Calculated properties

amorphous SiO2 with 4.1 OH per nm², surface O atom (bonded to Si, and to Si of the adsorbate; 0.4 Å below the adsorbate-free surface's top heavy atom) beside the adsorbed product of the step O-Si(nPr)Cl2* + H2O → O-Si(nPr)Cl(OH)* + HCl (earlier: Si(nPr)Cl3 binds at O-H and loses Cl as HCl), coverage 0.69 per nm² by HSE06 ΔSCF on r2SCAN+rVV10 geometries (remark: its lab check passed, but had no case like this; one small patch, and a learned potential made the glass; the surface is metastable, as it has a lower form; the product may have lower forms) → O 1s BE (vs. E_vac of the adsorbate-free surface, one-point calibration to experiment) 538.05 eV, O 1s binding energy shift relative to the substrate peak -0.12 eV
amorphous HfO2 with 6.7 OH per nm², surface O atom (bonded to 2 H and Hf; donating an H bond to Cl, donating an H bond to O; 1.1 Å below the adsorbate-free surface's top heavy atom) beside intact adsorbed MoOCl4, coverage 0.84 per nm² by PBEsol ΔSCF on r2SCAN+rVV10 geometries (remark: its lab check passed, but had no case like this; one small patch, and a learned potential made the glass; at best metastable, as a reacted form is lower; a bond of the surface opens) → O 1s BE (vs. E_vac of the adsorbate-free surface, one-point calibration to experiment) 537.35 eV, O 1s binding energy shift relative to the substrate peak 2.84 eV
hydroxylated α-Al2O3(1-102), with 4.1 terminal OH and 4.1 bridging OH per nm², surface O atom (bonded to 3 Al, and to Hf of the adsorbate; 1.3 Å below the adsorbate-free surface's top heavy atom) beside the adsorbed product of the step O-H* + HfCl4 → O-HfCl3* + HCl, coverage 0.82 per nm² by HSE06 ΔSCF on r2SCAN+rVV10 geometries (remark: its lab check passed, but had no case like this; the product may have lower forms) → O 1s BE (vs. E_vac of the adsorbate-free surface, one-point calibration to experiment) 535.95 eV, O 1s binding energy shift relative to the substrate peak 0.19 eV